Calculated properties

We ran r²SCAN on monoclinic GaAl2P3 [Cc, monoclinic] (-1% uniaxial strain along [100]) and found that its effective mass of electrons is 0.34 m₀.

We ran r²SCAN on monoclinic MgZnBiSbN4 [Pc, monoclinic] (+2% biaxial strain in the (001) plane, other dimensions held) and found that its median of the optical transition energies is 4.616 eV, its total energy per atom referenced to zero strain is 8.352 meV atom⁻¹ and its mean in-plane stress σ_∥ (positive = tensile) is 4.572 GPa.

When monoclinic MgBeZn4S6 [Cm, monoclinic] (+1% uniaxial strain along [100]) is calculated with HSE06, the mean atomic volume is 19.4 Å³/atom.

We ran LDA on trigonal Ta3TiC2Ge2 [P3m1, trigonal] and found that its mean atomic volume is 13.4 Å³/atom.

We ran MS-PBEl on In2Te [Fmm2] (+5.4% shear strain between [100] and [010]) and found that its near-Fermi-level density of states (DOS, window half-width ≈ 0.2 eV) is 0.318 states/eV per atom and its mean magnitude of the group velocity on the Fermi surface is 7.148 10⁵ m/s.

We ran HSE06 on orthorhombic Mg2WO5 [Cmcm, orthorhombic] and found that its computed bandgap energy is 3.83 eV.

We ran OFR2 on BiSe2 [R-3m] and found that its near-Fermi-level density of states (DOS, window half-width ≈ 0.2 eV) is 0.880 states/eV per atom.

When tetragonal Ba7AlBi2O2 [I4/mmm, tetragonal] is calculated with r²SCAN, the computed bandgap energy is 0.00 eV.

When monoclinic C7H5As [Pc, monoclinic] is calculated with HSE06+D3, the bulk modulus B_0 is 7 GPa.

When tetragonal La2Ir3RhGe4 [P-4m2, tetragonal] (at 20 GPa) is calculated with PBEsol (remark: doubtful: the k-mesh, or the interpolation on it, may be too coarse), the near-Fermi-level density of states (DOS, window half-width ≈ 0.2 eV) is 0.538 states/eV per atom.

We ran PET-OMat-S (machine-learned potential) on hexagonal Ru7Ni3 [P-6m2, hexagonal] and found that its ΔE_f is 0.08 eV atom⁻¹.

We ran HSEsol on tetragonal CdAs2 [I4122, tetragonal] (+0.8% biaxial strain in the (100) plane) and found that its computed direct band gap is 1.393 eV.